wurtzite Al0.75Sc0.25N doped with 8.33% La on the cation sites, (0001) thin film under +3% biaxial strain, one quasirandom Al32Sc12La4N48 supercell, monodomain state by r²SCAN+rVV10 (remark: not checked against measurements) => piezoelectric constant e33 3.12 C/m², piezoelectric constant e31 -0.61 C/m², piezoelectric constant e15 -0.25 C/m², piezoelectric constant e31,f of a clamped film -2.68 C/m²
the intermediate in the aqueous oxidation of the Si-H bond of Si(GeH3)2(OH)-H (a cluster model of SiGe) by HO2⁻, 3 further explicit waters, etchant at 1 mol/L, multistep oxidation; at this point: adduct by ωB97M-V/SMD//B3LYP-D4 => Si-H Wiberg bond order (bond to the leaving group) 0.84, intrinsic atomic orbital charge on the central Si 1.00 e, intrinsic atomic orbital charge on the leaving H -0.22 e